r2SCAN+rVV10 run on Zr0.476Ti0.524Te2 (space group P-3m1, no. 164), random solid solution finished: E_form = -0.93 eV per atom
DFT-r2SCAN run on chalcopyrite silver indium sulfide, (110) face, AgInS2 termination above AgInS2, from the bulk band edges finished: electron affinity (EA) = 5.09 eV
DFT-r2SCAN run on hexagonal PtSrAs (space group P63/mmc, no. 194), (10-10) face, As (out of PtAs) termination above Pt (out of PtAs) and 2 Sr finished: surface energy σ = 1.05 J/m2
DFT-r2SCAN run on orthorhombic Sc4GeS2 (space group Cmcm, no. 63), (130) face, ScGe termination above 2 Sc finished: surface energy σ = 0.91 J/m2